{"compound": "vapor-phase GeH2 insertion into a bond of WF6 producing W(GeH2F)F5", "method": "ωB97X-D3(BJ) (ωB97X-V for some structures)", "transition-state entropy at 298 K and 1 bar (relative to the separated reactants, singlet path, step 2 of 2) [J/(mol K)]": -144.5, "zero-point contribution to the transition-state enthalpy (relative to the separated reactants, singlet path, step 2 of 2) [kJ/mol]": 13.0}
{"compound": "the gas-phase silylation Cu(dmap)2 + SiHCl3 → Cu(SiCl3)(dmap) + Hdmap", "system": "Hdmap: 1-dimethylamino-2-propanol, dmap: 1-dimethylamino-2-propoxide", "method": "ωB97X-D3(BJ)", "transition-state entropy at 298 K and 1 bar (relative to the separated reactants, doublet path, step 1 of 2) [J/(mol K)]": -180.9, "zero-point contribution to the transition-state enthalpy (relative to the separated reactants, doublet path, step 1 of 2) [kJ/mol]": -3.2}
{"compound": "gas-phase ligand exchange Ta((CH3)3CN)(N(CH3)2)3 + BH3 → TaH((CH3)3CN)(N(CH3)2)2 + BH2N(CH3)2", "method": "ωB97X-D3(BJ)", "transition-state entropy at 298 K and 1 bar (relative to the separated reactants, singlet path, step 2 of 2) [J/(mol K)]": -160.0, "zero-point contribution to the transition-state enthalpy (relative to the separated reactants, singlet path, step 2 of 2) [kJ/mol]": 14.8}
{"compound": "the gas-phase protolysis W(OH)3Br2 + H2O → W(OH)4Br + HBr", "method": "ωB97X-D3(BJ)", "transition-state entropy at 298 K and 1 bar (relative to the separated reactants, doublet path, step 2 of 2) [J/(mol K)]": -157.9, "zero-point contribution to the transition-state enthalpy (relative to the separated reactants, doublet path, step 2 of 2) [kJ/mol]": -2.5}
{"compound": "the gas-phase protolysis Ru(CH3)Cp(CO)2 + CH3OH → Ru(CH3O)Cp(CO)2 + CH4", "method": "ωB97X-D3(BJ)", "transition-state entropy at 298 K and 1 bar (relative to the separated reactants, singlet path, step 2 of 2) [J/(mol K)]": -130.6, "zero-point contribution to the transition-state enthalpy (relative to the separated reactants, singlet path, step 2 of 2) [kJ/mol]": 0.0}
{"compound": "gas-phase reaction CoCp(CO)2 + Si(OCH3)(OSiH3)3 → Co(CH3O)(CO)2 + Si(OSiH3)3(cyclo[CHCHCHCHCH])", "system": "second reactant: a molecular model of a methoxy group; surface modeled: silica", "method": "ωB97X-D3(BJ)", "transition-state entropy at 298 K and 1 bar (relative to the separated reactants, singlet path, step 2 of 2) [J/(mol K)]": -242.4, "zero-point contribution to the transition-state enthalpy (relative to the separated reactants, singlet path, step 2 of 2) [kJ/mol]": 1.3}
{"compound": "gas-phase ligand exchange Cu(dmap)2 + AlH(CH3)2 → CuH(dmap) + Al(dmap)(CH3)2", "system": "dmap: 1-dimethylamino-2-propoxide", "method": "ωB97X-D3(BJ)", "transition-state entropy at 298 K and 1 bar (relative to the separated reactants, doublet path, step 2 of 2) [J/(mol K)]": -196.1, "zero-point contribution to the transition-state enthalpy (relative to the separated reactants, doublet path, step 2 of 2) [kJ/mol]": 7.6}